With r2SCAN+rVV10, we obtain for the band of the bend of OH bonded to Si (mixed with the motion of the slab's own bonds; the lower in wavenumber of 2 such; one mode per cell) at the reacting site after the step O-H* + SiH2I2 → O-SiH2I* + HI on SiO$_{2}$(101) (α-cristobalite, 4.9 single silanols/nm²) (A$_{cell}$ = 1.6 nm²) (remark: the product may have lower forms; less sure, as it couples to atoms that were held) a relative contribution of the named vibration to the band of 58 %.
With r2SCAN+rVV10, we obtain for the band of the bend of NH bonded to two Si (mixed with the rock of CH3 bonded to N; 2 modes per cell) at the reacting site after the step N-H* + Hf(NMe2)4 → N-Hf(NMe2)3* + HNMe2 on β-Si$_{3}$N$_{4}$(10$\bar{1}$0) surface terminated with 4.5 NH$_{2}$ and 4.5 NH per nm² (A$_{cell}$ = 1.3 nm²) (remark: the product may have lower forms) a relative contribution of the named vibration to the band of 57 %.